Calculated properties

Task: estimate the DFT (PBEsol) result for tetragonal PdMg5 in P4/mmm.
Answer: DOS near EF (about ±0.2 eV) 0.359 states/eV per atom, direction-averaged ωp 6.942 eV, free-carrier plasma energy in the ab plane 6.900 eV, c-axis Drude plasma frequency 7.025 eV, product of resistivity and electron mean free path, averaged over directions 10.54 10⁻¹⁶ Ω m² and in-plane ρλ product 10.43 10⁻¹⁶ Ω m²

Task: estimate the HISS result for δ-SnAu in P63/mmc (+1% uniaxial strain along [1-100]).
Answer: DOS near EF (about ±0.2 eV) 0.301 states/eV per atom, Fermi-surface average of vF 11.97 10⁵ m/s, energy relative to the unstrained structure -0.109 meV/atom and uniaxial stress (tension positive) 0.151 GPa

Q: What does MS2 give for cubic RhPdYMg in F-43m?
A: The formation energy per atom is -0.7 eV/atom.

Q: What does DD-r2SCANH give for monoclinic AlSc2N3 in C2/m (+1.5% shear strain between [010] and [100])?
A: The theoretical band-gap energy is 1.5 eV.